We ran PBEsol on MnCdSe2 in P-6m2 (4 + 4 superlattice) (remark: not the ground state) and found that its net spin moment is 1.02 μB/atom. We ran HSE06 on CsBaSb in P4/nmm and found that its average electron effective mass is 0.27 m₀. We ran GLLB-SC on wurtzite MgS in P63mc and found that its hole effective mass (harmonic mean over directions) is 0.846 m₀. We ran r2SCAN on Eu₂FHLi₂Te₂ in P4̄m2, No. 115 (superlattice period 1 + 1) and found that its K0 is 40 GPa.